DFT results

rhombohedral ordered Na₀.₇₅Li₀.₂₅TlBr₂ in No. 166 by r²SCAN+rVV10 shifted to the HSE06 gap => long-wavelength refractive index 2.01, electronic part of the relative permittivity (ε_el) 4.04, real part of the complex refractive index at 589 nm 2.09, optical birefringence (λ → ∞) 0.087, birefringence Δn at 589 nm 0.104, Abbe number V_d 18
triclinic C₂₃H₂₂O₅ in No. 1 by r²SCAN+rVV10 => average electron effective mass 6.50 m_e
hexagonal Co₅Si₃Zr in No. 176 by r²SCAN => Zr 4d PDOS at E_F (states/eV/Zr atom) 0.52, Co 3d PDOS at E_F (states/eV/Co atom) 0.59, Si 3p PDOS at E_F (states/eV/Si atom) 0.15
Sr3TaAs3O in Pnma by r²SCAN + spin-orbit coupling => band gap E_g including spin-orbit coupling (r2SCAN) 1.54 eV
monoclinic Ag₃F₆I₂Os in No. 12 by r²SCAN => magnetic moment 0.00 Bohr magnetons per atom
cubic Ca₃Ni₄Si₄ in No. 217 by r²SCAN => Ni–Si nearest-neighbor distance 2.23 Å, Ca–Si nearest-neighbor distance 2.93 Å
monoclinic Ca₃Ga₄In₂ in No. 12 by r²SCAN => Ca 3d PDOS at E_F (states/eV/Ca atom) 0.37, In 5s PDOS at E_F (states/eV/In atom) 0.032, In 5p PDOS at E_F (states/eV/In atom) 0.22, Ga 4s PDOS at E_F (states/eV/Ga atom) 0.035, Ga 4p PDOS at E_F (states/eV/Ga atom) 0.36
tetragonal AgCa₂Rh₄Sb₃ in No. 115 by r²SCAN => EFG V_zz (Ca) 1.29 ×10²¹ V/m², EFG asymmetry parameter η at the Ca site 0.13, modulus of the calcium nuclear quadrupole coupling e²Qq/h 1.28 MHz, highest NQR transition frequency for Ca 0.273 MHz, EFG V_zz (Ag) 0.55 ×10²¹ V/m², EFG asymmetry parameter η at the Ag site 0.00